[PET-MAD-S 1.6 (machine-learned potential)] tantalum tungsten tin sulfide (TaW2SnS8) (space group Imm2, #44), neutral lithium in an interstitial position, 24-atom cell, chemical potentials of the pure elements (remark: doubtful: it includes the strain energy of another functional's geometry): formation energy E_f = -1.95 eV
[MACE-MPA-0 (machine-learned potential)] ordered In0.875Ga0.125Se, neutral selenium-on-indium antisite defect (site 1 of 3) in a sheet, 32-atom cell, chemical potentials of the pure elements: formation energy E_f = 1.90 eV
[r2SCAN meta-GGA] Ca-Au-Bi compound CaAuBi (space group R-3m, #166), neutral gold-on-bismuth antisite defect, 24-atom cell, chemical potentials of the pure elements: formation energy E_f = 0.62 eV
[r2SCAN meta-GGA] Mg-Ti-Pd compound MgTiPd14 (space group P4/mmm, #123), neutral magnesium-on-palladium antisite defect (site 4 of 5), 32-atom cell, chemical potentials of the pure elements: formation energy E_f = -0.96 eV
[r2SCAN meta-GGA] In7AlN8 (space group P3m1), neutral O interstitial, 48-atom cell, from the pure elements: formation energy E_f = -1.12 eV
[MS0] RuWO5 (space group Pmma), neutral F interstitial, 28-atom cell, from the pure elements (remark: doubtful: it includes the strain energy of another functional's geometry): formation energy E_f = 0.02 eV
[SevenNet-0 (machine-learned potential)] UPd5Al2 (space group Fmmm), neutral N interstitial, 32-atom cell, from the pure elements: formation energy E_f = -0.32 eV
[r2SCAN meta-GGA] Tl2TiFCl4 (space group P4/mmm, #123), neutral chlorine vacancy, 32-atom cell, chemical potentials of the pure elements (remark: doubtful): formation energy E_f = 3.25 eV
[r2SCAN meta-GGA] barium palladium telluride (BaPdTe) (space group P6_3/mmc, #194), neutral barium vacancy, 24-atom cell, chemical potentials of the pure elements: formation energy E_f = 3.95 eV
[vdW-DF2] Sc3AlO (space group Pm-3m), neutral Al-on-Sc antisite, 40-atom cell, from the pure elements (remark: doubtful: it includes the strain energy of another functional's geometry): formation energy E_f = 1.64 eV
[HSE06 hybrid DFT] titanium aluminum niobium carbide (TiAlNb2C4) (space group P-1, #2), neutral titanium vacancy, 32-atom cell, chemical potentials of the pure elements (remark: doubtful: it includes the strain energy of another functional's geometry): formation energy E_f = 8.31 eV
[DFT-LDA] Na2CdSiSe4 (space group I-42m), neutral Cu interstitial, 32-atom cell, from the pure elements (remark: doubtful: it includes the strain energy of another functional's geometry): formation energy E_f = 1.95 eV
[PET-MAD-S 1.6 (machine-learned potential)] Ga7P6As (space group R3m, #160), neutral gallium-on-phosphorus antisite defect (site 1 of 6), 42-atom cell, chemical potentials of the pure elements: formation energy E_f = 2.59 eV
[r²SCAN+D3(BJ)+SOC] V-Mo compound V3Mo (space group Fm-3m, #225), neutral vanadium vacancy (next to 8 V), V-rich limit, 32-atom supercell: formation energy E_f = 3.09 eV
[r2SCAN meta-GGA] Ca3SiO5 (space group P63mc), neutral Ca vacancy, 36-atom cell, from the pure elements: formation energy E_f = 7.91 eV
[vdW-DF2] indium gallium aluminum phosphide (In3Ga2Al2P7) (space group R3m, #160), neutral gallium vacancy (site 1 of 2), 42-atom cell, chemical potentials of the pure elements (remark: doubtful: it includes the strain energy of another functional's geometry): formation energy E_f = 1.95 eV
[MACE-MPA-0 (machine-learned potential)] La-Sc-Ni compound La3ScNi8 (space group Cm, #8), neutral nickel vacancy (site 1 of 4), 36-atom cell, chemical potentials of the pure elements: formation energy E_f = 1.23 eV
[MACE-MPA-0 (machine-learned potential)] ordered CdS0.875Se0.125 (space group P3m1, #156), neutral selenium-on-sulfur antisite defect (site 1 of 7), 48-atom cell, chemical potentials of the pure elements: formation energy E_f = 0.04 eV
[GGA-PBEsol] cadmium chromium fluoride (CdCrF6) (space group R-3, #148), neutral chromium-on-cadmium antisite defect, 32-atom cell, chemical potentials of the pure elements: formation energy E_f = -1.74 eV
[DFT-LDA] CaMg2PBi (space group P3m1, #156), neutral bismuth-on-phosphorus antisite defect, 45-atom cell, chemical potentials of the pure elements (remark: doubtful: it includes the strain energy of another functional's geometry): formation energy E_f = 0.46 eV
[HSE06 hybrid DFT] NbSiC2 (space group Pmn2_1, #31), neutral niobium vacancy, 32-atom cell, chemical potentials of the pure elements (remark: doubtful: it includes the strain energy of another functional's geometry): formation energy E_f = 2.63 eV
[mBEEF] La-Co-Al-Sn compound La3CoAl3Sn2 (space group P31m, #157), neutral aluminum vacancy, 27-atom cell, chemical potentials of the pure elements (remark: doubtful: it includes the strain energy of another functional's geometry): formation energy E_f = 1.32 eV
[r2SCAN meta-GGA] Sc-Pt-Ag compound Sc3Pt2Ag3 (space group P31m, #157), neutral nitrogen in an interstitial position, 24-atom cell, chemical potentials of the pure elements: formation energy E_f = -0.41 eV
[rVV10] magnesium gallium sulfide (Mg2Ga2S5) (space group P-3m1, #164), neutral gallium vacancy, 36-atom cell, chemical potentials of the pure elements: formation energy E_f = 4.72 eV
[r²SCAN+D4] In6NPAs4 (space group Pm, #6), neutral arsenic vacancy (site 2 of 4), 24-atom cell, chemical potentials of the pure elements: formation energy E_f = 2.40 eV
[PET-OMAD-S (machine-learned potential)] Sc7As2Te2 (space group Imm2, #44), neutral arsenic vacancy, 33-atom cell, chemical potentials of the pure elements: formation energy E_f = 3.84 eV
[HSE06 hybrid DFT] Sr-Y-Zn-Ga compound SrYZn2Ga2 (space group P-3m1, #164), neutral gallium-on-zinc antisite defect, 24-atom cell, chemical potentials of the pure elements (remark: doubtful: it includes the strain energy of another functional's geometry): formation energy E_f = -0.19 eV
[DFT-LDA] SrTaIr2Al (space group I-4m2), neutral Al-on-Ir antisite, 25-atom cell, from the pure elements (remark: doubtful: it includes the strain energy of another functional's geometry): formation energy E_f = 1.27 eV
[WC] CaZnSbH (space group P3m1), neutral Sb vacancy, 36-atom cell, from the pure elements (remark: doubtful: it includes the strain energy of another functional's geometry): formation energy E_f = 2.54 eV
[WC] In2GaPSb2 (space group I-4m2, #119), neutral gallium-on-antimony antisite defect, 30-atom cell, chemical potentials of the pure elements (remark: doubtful: it includes the strain energy of another functional's geometry): formation energy E_f = 1.11 eV
[DFT-LDA] CsAgC2 (space group P42/mmc), neutral O interstitial, 32-atom cell, from the pure elements (remark: doubtful: it includes the strain energy of another functional's geometry): formation energy E_f = -2.17 eV
[GGA-PBEsol] Ti7MoCN3 (space group Cm), neutral Mo interstitial, 36-atom cell, from the pure elements: formation energy E_f = 3.86 eV